DFT results

Crystal & System & Theory & Remark & Thermochemical threshold Eth(0 K) [eV] \\
\hline
gas-phase dissociative ionization e⁻ + Ni(MeCp)(allyl) → Ni(MeCp) + allyl⁺ + 2 e⁻ & - & r2SCAN-D4//ωB97X-D3(BJ) & not checked against measurements & 11.88 \\
the gas-phase dissociative electron attachment e⁻ + GeMe(OH) → Ge(OH)⁻ + CH3 & - & r2SCAN-D4//ωB97X-D3(BJ) & not checked against measurements & 1.86 \\
gas-phase dissociative electron attachment e⁻ + Si(CH2Ph)(OMe)3 → Si(CH2Ph)(OMe)2⁻ + OCH3 & - & PBE0-D3(BJ)//ωB97X-D3(BJ) & not checked against measurements & 3.60 \\
gas-phase ion-pair formation e⁻ + Hf(tBu)(OMe)3 → Hf(OMe)3⁺ + tBu⁻ + e⁻ & - & ωB97M-V//ωB97X-D3(BJ) & not checked against measurements & 9.02 \\
the gas-phase ion-pair formation e⁻ + Zn(CH2Ph)Cl → ZnCl⁻ + CH2Ph⁺ + e⁻ & - & ωB97M-V//ωB97X-D3(BJ) & not checked against measurements & 7.65 \\
the gas-phase dissociative electron attachment e⁻ + Mo(NtBu)F → Mo(NtBu) + F⁻ & - & PBE0-D3(BJ)//ωB97X-D3(BJ) & not checked against measurements; a ground state's spin is unsure & 3.16 \\
the gas-phase ion-pair formation e⁻ + W(C2Me2)(CO)4 → W(CO)4⁻ + MeC≡CMe⁺ + e⁻ & C2Me2: 2-butyne & PBE0-D3(BJ)//ωB97X-D3(BJ) & not checked against measurements & 9.61 \\
the gas-phase dissociative ionization e⁻ + Te(OH)2 → Te(OH) + OH⁺ + 2 e⁻ & - & B2GP-PLYP-D3(BJ)//ωB97X-D3(BJ) & not checked against measurements & 15.74 \\
gas-phase ion-pair formation e⁻ + Zr(OiPr) → Zr⁺ + OiPr⁻ + e⁻ & - & PBE0-D3(BJ)//ωB97X-D3(BJ) & not checked against measurements; an atom's spin-orbit lowering may be too small & 9.51 \\
gas-phase dissociative ionization e⁻ + tBuCHO → (CH3)3CCO⁺ + H + 2 e⁻ & parent molecule: 2,2-dimethylpropanal & ωB97M-V//ωB97X-D3(BJ) & - & 10.17 \\
the gas-phase ion-pair formation e⁻ + HNCO → HNC⁺ + O⁻ + e⁻ & parent molecule: isocyanic acid & PBE0-D3(BJ)//ωB97X-D3(BJ) & not checked against measurements & 16.61 \\
ion-pair process e⁻ + YCl3(C2H4) → [YCl3]⁻ + [C2H4]⁺ + e⁻ (gas phase) & - & ωB97M-V//ωB97X-D3(BJ) & not checked against measurements & 9.59 \\
electron-impact ion-pair formation from gas-phase SiHBrI giving SiBrI⁺ and H⁻ & - & B2GP-PLYP-D3(BJ)//ωB97X-D3(BJ) & not checked against measurements & 10.38 \\
dissociative electron attachment to gas-phase BaH2 yielding BaH⁻ + H & - & CCSD(T)//ωB97X-D3(BJ) & not checked against measurements & 1.55 \\
gas-phase dissociative ionization e⁻ + nHexNH2 → CH3CH2CH2CH2CH2CH2NH + H⁺ + 2 e⁻ & parent molecule: hexylamine & CCSD(T)//ωB97X-D3(BJ) & - & 17.83 \\
ZnI + F⁺ + 2e⁻ channel in the electron ionization of gas-phase ZnFI & - & ωB97M-V//ωB97X-D3(BJ) & not checked against measurements & 22.52 \\
dissociative electron attachment to gas-phase MoHCl yielding H⁻ and MoCl & - & r2SCAN-D4//ωB97X-D3(BJ) & not checked against measurements & 1.76 \\
dissociative electron attachment to gas-phase InH3(OH2) yielding H⁻ and InH2(OH2) & - & CCSD(T)//ωB97X-D3(BJ) & not checked against measurements & 2.40 \\
the gas-phase dissociative ionization e⁻ + InMe(OEt) → InMe + OEt⁺ (rearranged) + 2 e⁻ & - & B2GP-PLYP-D3(BJ)//ωB97X-D3(BJ) & not checked against measurements & 8.13 \\
the gas-phase dissociative ionization e⁻ + SiH3(iPr-amd) → SiH3⁺ + iPr-amd + 2 e⁻ & iPr-amd: N,N'-diisopropylacetamidinato & PBE0-D3(BJ)//ωB97X-D3(BJ) & not checked against measurements & 11.94 \\
the gas-phase dissociative electron attachment e⁻ + GeMeI2 → GeI2⁻ + CH3 & - & r2SCAN-D4//ωB97X-D3(BJ) & not checked against measurements & -0.56 \\
gas-phase ion-pair formation e⁻ + ZrCpCl2 → ZrCl2⁺ + Cp⁻ + e⁻ & - & PBE0-D3(BJ)//ωB97X-D3(BJ) & not checked against measurements & 10.20 \\
gas-phase dissociative electron attachment e⁻ + Pt(CO)3(NH3) → Pt(CO)2(NH3)⁻ (as loosely held pieces) + CO & - & B2GP-PLYP-D3(BJ)//ωB97X-D3(BJ) & not checked against measurements & 0.15 \\
gas-phase dissociative ionization e⁻ + Se(vinyl)Cl → Se(vinyl) + Cl⁺ + 2 e⁻ & - & ωB97M-V//ωB97X-D3(BJ) & not checked against measurements & 15.51 \\
gas-phase ion-pair formation e⁻ + GeCl2(NEt2) → GeCl(NEt2)⁺ + Cl⁻ + e⁻ & - & B2GP-PLYP-D3(BJ)//ωB97X-D3(BJ) & not checked against measurements & 6.64 \\
electron-impact ion-pair formation from gas-phase ZrCl(OH) giving Zr(OH)⁺ and Cl⁻ & - & PBE0-D3(BJ)//ωB97X-D3(BJ) & not checked against measurements; a ground state's spin is unsure & 7.83 \\
gas-phase dissociative electron attachment e⁻ + Mo(EtCp)2 → Mo(EtCp) + EtCp⁻ & - & r2SCAN-D4//ωB97X-D3(BJ) & not checked against measurements & 3.60 \\
gas-phase dissociative electron attachment e⁻ + Ru(acac)2(CO) → Ru(acac)2⁻ + CO & acac: acetylacetonato & r2SCAN-D4//ωB97X-D3(BJ) & not checked against measurements & 0.90 \\
the gas-phase dissociative electron attachment e⁻ + BMe3(NH3) → BMe2(NH3)⁻ (as loosely held pieces) + CH3 & - & B2GP-PLYP-D3(BJ)//ωB97X-D3(BJ) & not checked against measurements & 4.57 \\
gas-phase dissociative electron attachment e⁻ + SnMe3Et → SnMe2Et⁻ + CH3 & - & B2GP-PLYP-D3(BJ)//ωB97X-D3(BJ) & not checked against measurements & 1.34 \\
gas-phase ion-pair formation e⁻ + MoCp(CO)(NO) → Mo(CO)(NO)⁺ + Cp⁻ + e⁻ & - & PBE0-D3(BJ)//ωB97X-D3(BJ) & not checked against measurements; the double hybrid and the other functionals disagree & 9.84 \\
the gas-phase dissociative ionization e⁻ + HfCp → Hf + Cp⁺ + 2 e⁻ & - & PBE0-D3(BJ)//ωB97X-D3(BJ) & not checked against measurements; an atom's spin-orbit lowering may be too small & 12.51 \\